SrAl2S4 (space group Cccm, No. 66)
functional: DFT-r2SCAN
magnitude of the Al quadrupole coupling constant: 4.53 MHz
Al NQR frequency ν_NQR (highest line): 1.34 MHz

BaAu2As2 (space group C2/m, No. 12)
functional: DFT-r2SCAN
zz component of the Ba electric-field-gradient tensor in its principal axis system: -3.66 ×10²¹ V/m²
asymmetry parameter η of the Ba EFG tensor: 0.99
magnitude of the Ba quadrupole coupling constant: 20.9 MHz
Ba NQR frequency ν_NQR (highest line): 12.0 MHz
zz component of the As electric-field-gradient tensor in its principal axis system: 15.8 ×10²¹ V/m²
asymmetry parameter η of the As EFG tensor: 0.57

BaSrMn2O6 (space group P63/mmc)
functional: r2SCAN+U
electron effective mass m*: 2.10 m_e

Pt9Al2Sb (space group P4/mmm, No. 123)
functional: DFT-r2SCAN
5d-projected electron count per Pt site in the occupied bands: 9.0
centre of gravity of the occupied Pt 5d states with respect to the Fermi energy: -3.68 eV
3p-projected electron count per Al site in the occupied bands: 2.1
centre of gravity of the occupied Al 3p states with respect to the Fermi energy: -5.22 eV
5s-projected electron count per Sb site in the occupied bands: 1.7
centre of gravity of the occupied Sb 5s states with respect to the Fermi energy: -10.35 eV

CaZr4Zn5 (space group P4/mmm, No. 123)
functional: DFT-r2SCAN
density of states at the Fermi level: 0.26 per eV per atom

Ca4MgZn3 (space group R-3m, No. 166)
functional: DFT-r2SCAN
L* (CIELAB colour): 80
a*: -3
CIELAB b*: -1
CIELAB chroma: 3

Ca2NF (space group R-3m)
functional: DFT-r2SCAN
magnitude of the N quadrupole coupling constant: 0.740 MHz
N NQR frequency ν_NQR (highest line): 0.555 MHz
zz component of the F electric-field-gradient tensor in its principal axis system: -1.30 ×10²¹ V/m²
asymmetry parameter η of the F EFG tensor: 0.00

C16H12BrNO2 (space group P-1)
functional: r2SCAN+rVV10 shifted to the HSE06 gap
n(0): 1.85
ε_∞: 3.41
refractive index at 589 nm: 1.91
Δn (long-wavelength limit): 0.405
Δn(589 nm): 0.496
Abbe number (ν_d): 15

ZnO (space group R3m, No. 160)
functional: DFT-HSE06
computed band gap E_g: 2.49 eV
measured: ZnO (phase not stated): band gap 3.37 eV (direct, bulk, approximate)

LiNbAs2O7 (space group P1)
functional: r2SCAN shifted to the HSE06 gap
n(0): 1.93
ε_∞: 3.73
refractive index at 589 nm: 1.98
Δn (long-wavelength limit): 0.162
Δn(589 nm): 0.188
Abbe number (ν_d): 26

Pd4CuZn5 (space group P4/mmm, No. 123)
functional: DFT-r2SCAN
modulus of rigidity: 51.1 GPa
Young's modulus E: 138 GPa
Poisson's ratio: 0.35
theoretical density: 9.94 g/cm3
bulk modulus under hydrostatic loading: 155 GPa
Ranganathan–Ostoja-Starzewski anisotropy index: 2.7

Ba2IrN (space group P4/mmm), 193Ir Mössbauer spectrum
functional: r2SCAN+rVV10
Ir IS vs. Ir metal: 1.81 mm/s

Cu2AlSe3 (space group Cc)
functional: DFT-r2SCAN
volume: 21.2 Å³ per atom

Gd(SO4)F (space group Pnma, No. 62)
functional: DFT-r2SCAN
splitting between the lowest CB and the next like-spin CB: 0.00 eV
m_h*: 9.3 m_e
m*_DOS,h: 7.4 m_e
effective valence band density of states (300 K): 5.1e+20 cm^-3
spacing between the uppermost valence band and the next one of like spin: 0.00 eV

ScTi4Ni5 (space group P4/mmm)
functional: DFT-r2SCAN
formation energy from the elements: -0.37 eV per atom

VFeIr2 (space group P4/mmm, No. 123)
functional: DFT-r2SCAN
saturation magnetization: 0.40 T
spin polarization ratio at the Fermi level: 2 %